Calculated properties

Task: estimate the DFT-HSE06 result for cubic Zn(CN)2 in P-43m, #215.
Answer: calculated smallest direct band-gap energy Eg,dir 7.86 eV

Task: estimate the DFT-r2SCAN result for monoclinic Na3OsO4(OH)2 in P21/m, #11.
Answer: maximum local moment m_max 0.36 Bohr magnetons, magnetization 0.00 T and magnetic energy difference ΔE = E_other − EFM (lowest-energy other order) -3 meV per magnetic atom

Q: What does TASK give for Tl3BO3 in P63/m?
A: The calculated difference between the minimum direct gap and the fundamental gap with the TASK functional is 0.02 eV.

Q: What does DFT-HSE06 give for SrHg(SeO3)2 in P21/c?
A: The calculated band gap is 4.69 eV.